First-principles data

1. CdO (P63/mmc), (0001) surface, 7.1 Å film: LDA E_vac − E_CBM 5.26 eV